Simulation summary

4H-SiC, P_C–Al_Si complex, 4H polytype, charge 0, on the C site with 4 Si at 1.89 Å and the Si site with 4 C at 1.88 to 1.89 Å, atom: P with 3 Si at 2.13 Å and 1 Al at 2.23 Å, part of the defect; PBEsol ΔSCF on r²SCAN geometries (remark: such values missed their lab check, which had only other elements); P 2p XPS chemical shift vs. P on the Si site (q = +1): -3.67 eV